HSEsol predicts that Tl2Ga2AlAs5 (R3m, no. 160) has a density of states N(E) averaged over approximately EF ± 0.2 eV of 0.015 states/eV per atom.

rSCAN predicts that RhB2 (Pmmn, no. 59) has a density of states N(E) averaged over approximately EF ± 0.2 eV of 0.454 states/eV per atom.

DFT (r2SCAN) predicts that CoCuSn4 (P4/mmm) has a density of states N(E) averaged over approximately EF ± 0.2 eV of 0.416 states/eV per atom, a direction-averaged Drude plasma frequency of 4.789 eV, a Drude ħω_p (ab-plane component) of 4.614 eV, a free-carrier plasma energy in the c direction of 5.122 eV, a directionally averaged resistivity–mean free path product of 15.88 10⁻¹⁶ Ω m² and an ab-plane ρ × λ of 17.45 10⁻¹⁶ Ω m².

DFT (r2SCAN) predicts that Ca2AgMg (Amm2) has a density of states N(E) averaged over approximately EF ± 0.2 eV of 0.680 states/eV per atom, a mean Fermi speed of 5.397 10⁵ m/s, an isotropic shear modulus μ (Hill approximation) of 11.33 GPa, a Young's modulus (Voigt–Reuss–Hill average) of 30.13 GPa, a Poisson's ratio (Hill) of 0.330 and an isotropic aggregate VP of 3.883 km s⁻¹.

r2SCAN+SOC gives Zr2InZn (P4/mmm, no. 123) a density of states N(E) averaged over approximately EF ± 0.2 eV of 0.859 states/eV per atom and a mean Fermi speed of 2.782 10⁵ m/s.

WC predicts that ZrCu3S4 (P-43m, no. 215) (on the lattice of TiCu3S4) (remark: doubtful: the average over energy may be far from the value at the Fermi level itself, and can even change the other way) has a density of states N(E) averaged over approximately EF ± 0.2 eV of 0.951 states/eV per atom.

TM predicts that WRh5 (P-62m, no. 189) has a density of states N(E) averaged over approximately EF ± 0.2 eV of 1.095 states/eV per atom.

DFT (r2SCAN) predicts that ZrScAg8 (P4/m, no. 83) has a density of states N(E) averaged over approximately EF ± 0.2 eV of 0.231 states/eV per atom.

hybrid DFT (HSE06) gives Pd2AuZn6 (P-62m, no. 189) a density of states N(E) averaged over approximately EF ± 0.2 eV of 0.245 states/eV per atom.

DFT (PBEsol) predicts that W2V2Si3Ge (Pm, no. 6) has a density of states N(E) averaged over approximately EF ± 0.2 eV of 0.599 states/eV per atom.

TPSS gives Ca2La4Pb2ON (I4/mmm, no. 139) (on the lattice of Ca2La4Sn2ON) a density of states N(E) averaged over approximately EF ± 0.2 eV of 0.664 states/eV per atom.

DFT (LDA) predicts that Zr3Zn2In (P4/mmm, no. 123) has a density of states N(E) averaged over approximately EF ± 0.2 eV of 0.839 states/eV per atom.